Within r2SCAN with HSE06 band edges, a native Ge interstitial (Geᵢ) in hexagonal GeO₂ (remark: further charges may be stable) is found to have a ⟨ħω⟩ (e⁻ capture, initial q = +4) of 37 meV, a lower limit of the Huang-Rhys parameter for electron capture at q = +4 of 29.5 and a classical CC-diagram barrier to nonradiative electron trapping by a defect of charge +4 of 1.80 eV.